Computed values

## RuNiCl6, sheet, +1% biaxial strain in its plane
LAK results
ionization potential: 6.66 eV

## NbWReS6, 2D form, strained +3.6% along both in-plane axes
r2SCAN results
ionization potential: 5.68 eV

## ordered GeTe0.75S0.25, 2D form, strained +2.4% along both in-plane axes
MS2 results
ionization potential: 4.69 eV

## BO2N, 2D form, uniaxially strained in-plane by +1%, normal to a shortest lattice vector, remaining dimensions unchanged
rev-vdW-DF2 results
remark: doubtful
ionization potential: 7.80 eV

## BiSbSeTe2, 2D form
PW91 results
remark: doubtful
ionization potential: 5.85 eV

## Sb2Se3, 2D form, strained +1% along both in-plane axes
MS2 results
ionization potential: 5.36 eV

## CdMnCl4, 2D form, -2% in-plane uniaxial strain perpendicular to the shortest lattice vector
PBEsol results
ionization potential: 6.19 eV

## GaS, 2D form, +1.6% in-plane uniaxial strain perpendicular to the shortest lattice vector
HSE06@PBE results
ionization potential: 6.73 eV

## CrCl3, 2D form
HSE06 results
ionization potential: 8.39 eV

## HfSSe, 2D form, uniaxially strained by -1.6% along a shortest lattice vector
SCAN results
ionization potential: 5.84 eV

## Mo3S4Se2, 2D form, strained +0.5% along both in-plane axes
HSE06@PBE results
remark: doubtful
ionization potential: 6.14 eV

## GeSe2, 2D form, fixed GeS2 cell
PBE results
ionization potential: 4.37 eV